NaLiTa2O4 (space group P-3m1) by r2SCAN => magnetic moment 0.00 μ_B/atom
ordered KTa0.25Nb0.75O2F2 (space group P2/c, no. 13) by r2SCANh => magnetic moment 0.00 μ_B/atom
ordered Cd0.5Zn0.5Sb0.5As0.5 (space group Pca21, no. 29) by r2SCAN => magnetic moment 0.00 μ_B/atom
Cd3Ag (space group P-6m2, no. 187) by r2SCAN => magnetic moment 0.00 μ_B/atom
Be4Cu (space group P21/m, no. 11) by r2SCAN => magnetic moment 0.00 μ_B/atom
Be31ZnO32 (space group P-4m2, no. 115) by r2SCAN => magnetic moment 0.00 μ_B/atom
Be2V4C5 (space group R-3m, no. 166) by r2SCAN (remark: the magnetic order is undecided) => magnetic moment 0.00 μ_B/atom
Pt4Ti3MgGe4 (space group P-43m, no. 215) by r2SCAN => magnetic moment 0.00 μ_B/atom
Pt3NiLi2 (space group P-62m, no. 189) by r2SCAN => magnetic moment 0.19 μ_B/atom
Fe3Hf (space group P63/mmc, no. 194) by r2SCAN => magnetic moment 1.52 μ_B/atom
HgCdGa (space group I4mm) by r2SCAN+rVV10 => magnetic moment 0.00 μ_B/atom
WTa2B4 (space group Imm2, no. 44) by PBEsol => magnetic moment 0.00 μ_B/atom
Pb2Li2O3 (space group I213, no. 199) by HSE06 => magnetic moment 0.00 μ_B/atom
ReYCs2N4 (space group Pmn21, no. 31) by r2SCAN => magnetic moment 0.00 μ_B/atom
Mo2C8O2NCl4 (space group Cmmm, no. 65) by r2SCAN+rVV10 (remark: the magnetic order is undecided) => magnetic moment 0.02 μ_B/atom
BeMgSe2 (space group Pna21, no. 33) by r2SCAN+rVV10 => magnetic moment 0.00 μ_B/atom
In5SnO12H6 (space group P1, no. 1) by r2SCAN => magnetic moment 0.00 μ_B/atom
OsTeSe (space group P21/c, no. 14) by r2SCAN+rVV10 => magnetic moment 0.00 μ_B/atom
Cu8Nd7O16 (space group I4/mmm, no. 139) by r2SCAN (remark: 4f moments left out) => magnetic moment 0.00 μ_B/atom
AgMg2GaS4 (space group I-42m) by r2SCAN => magnetic moment 0.00 μ_B/atom
MoVNb2Se6 (space group P63/mcm, no. 193) by r2SCAN => magnetic moment 0.30 μ_B/atom
CuSrO3 (space group Pm-3m, no. 221) by r2SCAN (remark: the magnetic order is undecided) => magnetic moment 0.07 μ_B/atom
Fe3Co4Ni8Ga (space group I4/mmm) by r2SCAN => magnetic moment 1.26 μ_B/atom
Nb2TiInO6 (space group P63/mcm, no. 193) by r2SCAN => magnetic moment 0.00 μ_B/atom